DFT results

According to r2SCAN+rVV10//rev-vdW-DF2, the reaction Mo(C6H6)2* → Mo(cyclo[CCHCHCHCHCH])(C6H6)* + H* on Si-terminated Mo5Si3(110) (remark: the same calculation in rev-vdW-DF2 missed its lab check) has an activation barrier from the adsorbed reactant of 0.80 eV and an energy of the transition state relative to the gas-phase reactant of -0.41 eV.